First-principles data

crystal	system	functional	remark	quadrupole coupling C_Q of ⁷¹Ga [MHz]	field-gradient asymmetry η
non-crystalline InGaZnO₄	Ga atom (bonded to 4 O; 3.19 Å from the defect) at interstitial H (charge -1; as a hydroxyl; nearest metals Zn at 2.3 Å, Ga at 2.5 Å, Zn at 2.8 Å, Ga at 2.9 Å and Ga at 3.2 Å)	r²SCAN	such values missed their lab check; a learned potential made the glass; it may ionize in a larger cell; metals trap two of the electrons, and in HSE06 such forms are almost never as stable as charge +1; includes a lasting rearrangement of the glass	-14.7	0.63